Crystal; Symmetry; System; Theory; Remark; Result; measured
Ti4GaB2S; P-6m2; -; DFT (PBEsol); -; resistivity ρ at 300 K 50.2 μΩ·cm; -
Ba6ZrSe6S2; I4/mmm; -; HSE06+BSE; -; "E_b (lowest direct exciton) 0.492 eV; lowest bright exciton energy 2.311 eV"; -
Ba2ZrPdO6; Fm-3m; -; HSE06 hybrid DFT; -; calculated energy gap 2.90 eV; -
Cd2Cu; P4/mmm; -; HSE06 hybrid DFT; -; DOS within ~0.2 eV of E_F 0.199 states/eV per atom; -
Ti3Ir2NiAl3; P-62m; +3% biaxial strain in the (0001) plane; r2SCAN meta-GGA; -; calculated energy gap 0.00 eV; -
YScIrZn; F-43m; -; HSE06 hybrid DFT; -; calculated energy gap 0.00 eV; -
SrMg2In2; I4/mmm; -; PET-MAD-S 1.6 (machine-learned potential); doubtful: it relaxed to a cell whose proportions differ from the given one's by over 8%; ΔE_f -0.26 eV per atom; -
MgAuF4; P21/c; -; HSE06 hybrid DFT; -; calculated energy gap 0.00 eV; -
Hg4AsP7; P1; -; PET-OMat-S (machine-learned potential); -; ΔE_f 0.06 eV per atom; -
CuScO2; Pna21; -; DFT (PBEsol); -; lowest q = 0 optical phonon frequency ν_opt (minus sign if imaginary) 66.94 cm⁻¹; -
SrCu2Te2; I4/mmm; +2.4% uniaxial strain along [100]; DFT (PBEsol); without LO-TO splitting; highest Γ-point phonon frequency 143 cm⁻¹; -
Ba2AuCuAl6; R-3m; -; r2SCAN meta-GGA; -; "mass density 4.943 g cm⁻³; average nearest-neighbour interatomic distance 2.756 Å; lattice parameter along the a axis 6.676 Å; unit cell dimension c 18.20 Å; average distance from the Au site to its 6 nearest neighbors 2.537 Å"; -
Cs4Na2Li2TeSe3; Fmm2; -; DFT (PBEsol); -; K_0 19 GPa; -
CdInPSe; R3m; -4.5% uniaxial strain along [0001]; DFT (PBEsol); -; "energy difference ΔE with respect to the unstrained lattice 14.12 meV per atom; stress along the uniaxial loading direction (positive for tension) -3.604 GPa"; -
ordered Sn0.5Ge2.5N4; F-43m; -1.6% biaxial strain in the (001) plane; HISS; -; calculated direct gap E_g,dir 3.977 eV; -
Nb2WMo4; R3m; -; SevenNet-l3i5 (machine-learned potential); -; lowest q = 0 optical phonon frequency ν_opt (minus sign if imaginary) 106.4 cm⁻¹; -
B1 InSe; -; -; optB88-vdW; -; "DOS within ~0.2 eV of E_F 0.538 states/eV per atom; average Fermi velocity 7.807 10⁵ m/s"; -
TaB; Cmcm; +1.6% biaxial strain in the (001) plane; HSEsol; -; calculated energy gap 0.00 eV; unstrained TaB (Cmcm): band gap = 0 eV (a metal, no gap)
Hf2Se4I3Br; P1; -; rVV10; -; cell volume per atom 31.5 A^3/atom; -
MgTiZn2; Fm-3m; -; r2SCAN meta-GGA; -; "lattice parameter along the a axis 6.332 Å; mass density 5.309 g cm⁻³; average nearest-neighbour interatomic distance 2.742 Å"; -
TiSi3C4; P3m1; -; r2SCAN meta-GGA; -; calculated energy gap 1.20 eV; -
SnZn4Se5; Imm2; -; DFT-LDA; -; conduction-band effective mass 0.69 mₑ; -
Ti4SSe7; P3m1; -; HSE06 hybrid DFT; -; calculated energy gap 0.00 eV; -
TiIrPdCu; F-43m; -; r2SCAN+SOC; -; ΔE_f -0.52 eV per atom; -
CaN2Cl2; C2/m; +2.4% biaxial strain in the (001) plane, other dimensions held; G0W0+BSE; -; "lowest bright exciton energy 7.816 eV; refractive index at 589 nm including excitonic effects 1.539"; -
TaVPt2Al2; P-4m2; -; DFT (PBEsol); without LO-TO splitting; highest Γ-point phonon frequency 340 cm⁻¹; -
Pd5Cd; P2/m; -; HSEsol; -; cell volume per atom 15.0 A^3/atom; -
CsCdP; P63/mmc; -; PBEsol+D3(BJ); -; lowest q = 0 optical phonon frequency ν_opt (minus sign if imaginary) 45.49 cm⁻¹; -
HfTaNb4N6; P-6m2; -; DFT (PBEsol); without LO-TO splitting; highest Γ-point phonon frequency 658 cm⁻¹; -
TaPd2Ni; P4/mmm; -; HSE06 hybrid DFT; without LO-TO splitting; highest Γ-point phonon frequency 224 cm⁻¹; -
Rb4H2ClBr; P2/m; at 6 GPa; HSE06 hybrid DFT; -; calculated direct gap E_g,dir 4.813 eV; -
BaOsO3; Pm-3m; at 4 GPa; BEEF-vdW; -; lowest q = 0 optical phonon frequency ν_opt (minus sign if imaginary) 124.2 cm⁻¹; -